Formula	Symmetry	Case	Theory	Remark	Result
intermetallic MnNi$_{3}$Ga$_{2}$ (10$\bar{1}$0)	P$\bar{3}$m1	d$_{slab}$ = 7.0 Å	DFT (LDA)	doubtful: it includes the strain energy of another functional's geometry	E$_{surf}$ 2.1 J/m2
Sc$_{10}$Sb$_{5}$As$_{3}$Se$_{2}$	Pm	-	PET-OMAD-S (machine-learned potential)	-	polycrystalline shear modulus in the Voigt-Reuss-Hill approximation 44.07 GPa; VRH Young's modulus 110.8 GPa; max. Γ phonon freq. (computed cell) 260.9 1/cm; E$_{mix}$ (ref. Sc$_{5}$Sb$_{4}$Se and Sc$_{5}$As$_{4}$Se, both I4/m) 21.57 meV per atom; ν$_{H}$ 0.257; longitudinal wave velocity of the polycrystalline aggregate 4.995 km/s
CrCo2Ge	Fm-3m	(110) surface, 8.0 Å film	PBEsol+DMFT	-	largest screened d-shell local moment in the paramagnetic phase 3.786 μB; largest equal-time local magnetic moment of any d shell 3.973 μB
intermetallic Ru$_{4}$Ni (010)	Immm	d$_{slab}$ = 7.4 Å	DFT-PBEsol	-	E$_{surf}$ 3.3 J/m2
TaW$_{3}$S$_{5}$Se$_{3}$	P3m1	substitutional molybdenum impurity at the tungsten site (site 1 of 3), 1 of 9 replaced	HSE06+D3(BJ)	-	density of states within about 0.4 eV of the Fermi energy 0.153 states/eV per atom
gallium niobate (110)	Pnc2	d$_{slab}$ = 8.5 Å	DFT (LDA)	-	IP 8.4 eV
intermetallic YIn$_{6}$	-	thin film exposing the (100) face, around 10 angstroms thick, outermost indium swapped out for gallium	DFT-HSE06	-	electron work function 4.0 eV
magnesium indium tin arsenide MgIn$_{2}$SnAs$_{4}$	I$\bar{4}$2m	substitutional zinc impurity at the magnesium site, 1 of 4 replaced	DFT-r2SCAN	-	a 6.074 Å; length of lattice vector c 12.04 Å; mean distance between the dopant and its 4 nearest neighbours 2.506 Å; volumetric strain based on volume per atom -1.062 %
triclinic BeZnHg3Te5	#1	-	DFT-PBEsol	-	enthalpy of formation -0.2 eV atom⁻¹
NaRhF6	Fm-3m	(001) surface, 8.3 Å film	DFT-r2SCAN	-	electron affinity 7.8 eV
In$_{2}$BNP$_{2}$	P3m1	substitutional silicon impurity at the boron site, 1 of 4 replaced	DFT-PBEsol	-	a 3.668 Å; length of lattice vector c 9.187 Å; mean shortest interatomic distance from the doping site 1.759 Å; volumetric strain based on volume per atom 3.778 %
gold zinc germanide AuZnGe	F$\bar{4}$3m	substitutional magnesium impurity at the zinc site, 1 of 8 replaced	DFT-HSE06	-	energy of substitution -0.7 eV
K2NiO2	-	(110) film, about 11 Å thick, with Fe for the outermost Ni	DFT-HSE06	-	IP 4.2 eV
Na3AlF6	P21/c	In substituting for Al, 1 in 4	PBE0	-	calculated widest DOS gap near the Fermi level E$_{F}$ 9.062 eV; calculated HOMO-LUMO energy gap ΔE$_{HL}$ 9.062 eV
Mo$_{3}$VS$_{3}$Te$_{5}$	P1	neutral tellurium vacancy (site 4 of 5), 24-atom cell, μ$_{i}$ = μ$_{i}$(pure element)	rMS-RPBEl	doubtful: it includes the strain energy of another functional's geometry	defect formation enthalpy ΔH$_{f}$ 1.8 eV
Ti$_{3}$Si$_{5}$C$_{8}$	Pm	substitutional nitrogen impurity at the carbon site (site 3 of 8), 1 of 16 replaced	r2SCAN+rVV10	doubtful: it includes the strain energy of another functional's geometry	energy of substitution -2.2 eV
intermetallic Ca$_{2}$IrZn$_{6}$	P$\bar{3}$m1	-	DFT-PBEsol	-	atomic volume 17 Å³/atom
ZrCo3B2	R-3m	Ti substituting for Zr (site 1 of 2), 1 in 6	DFT-HSE06	doubtful: it includes the strain energy of another functional's geometry	energy of substitution 0.3 eV
francium lutetium sulfide FrLuS$_{2}$	P6$_{3}$/mmc	(11$\bar{2}$0) face, d$_{slab}$ = 9.9 Å	DFT-HSE06	-	nearest-neighbor distance averaged over all atoms 2.823 Å; vertical distance between the film's topmost and bottommost nuclei 9.767 Å; shortest interatomic distance 2.539 Å
hexagonal tungsten disilicide	P6$_{2}$22	substitutional beryllium impurity at the silicon site, 1 of 18 replaced	PET-MAD-S 1.6 (machine-learned potential)	-	energy of substitution -0.6 eV
YSeO$_{3}$F	P2$_{1}$/m	-	r2SCAN+D3(BJ)-ATM	-	atomic volume 17 Å³/atom
ZrTi3S4Se4	Cm	-	r2SCAN+D3(BJ)-ATM	doubtful: the gap is so narrow that the bands may be crossed or inverted	calculated E$_{g}$ 0.1 eV
lithium iridium oxide Li$_{5}$IrO$_{4}$	C2/m	-	MS1	-	density of states within about 0.4 eV of the Fermi energy 0.236 states/eV per atom; spin polarization around the Fermi energy -82.51 %; maximum local spin moment 1.345 μB
CaNi2Ga	P63/mmc	neutral Ni vacancy, 32-atom cell	DFT-r2SCAN	-	average nearest-neighbor outward relaxation at the defect site -0.020 Å; largest host-atom relaxation distance 0.153 Å
intermetallic Zr$_{3}$CoBi (100)	P2$_{1}$/m	d$_{slab}$ = 13.5 Å	DFT-PBEsol	-	electron work function 3.7 eV
BaCuSi	P4/nmm	(100) surface, 8.3 Å film	r2SCAN+SOC	-	electron work function 2.8 eV
iridium palladium silicide Ir$_{2}$PdSi$_{2}$	P4/mbm	(100) face, d$_{slab}$ = 7.0 Å	BLYP	doubtful: it includes the strain energy of another functional's geometry	E$_{surf}$ 1.5 J/m2
CdZn$_{5}$SSe$_{5}$	P3m1	substitutional indium impurity at the zinc site (site 1 of 5), 1 of 15 replaced	DFT-HSE06	-	calculated widest DOS gap near the Fermi level E$_{F}$ 1.598 eV; calculated HOMO-LUMO energy gap ΔE$_{HL}$ 0.000 eV
zirconium tungsten molybdenum sulfide ZrWMoS$_{6}$	Cm	2D sheet, 1L	r2SCAN+D3(BJ)	-	enthalpy of formation -1.1 eV atom⁻¹
barium indium oxide Ba$_{4}$In$_{2}$O	I4$_{1}$/amd	(001) face, d$_{slab}$ = 22.8 Å	DFT-PBEsol	-	E$_{surf}$ 0.6 J/m2
intermetallic SrAg$_{2}$Al$_{2}$	Cmme	-	DFT-PBEsol	-	density of states within about 0.4 eV of the Fermi energy 0.501 states/eV per atom
zirconium titanium tantalum nitride ZrTi$_{2}$TaN$_{4}$	P2/m	substitutional oxygen impurity at the nitrogen site (next to 2 Ta, 3 Ti and 1 Zr), 1 of 16 replaced	DFT-HSE06	-	energy of substitution -1.5 eV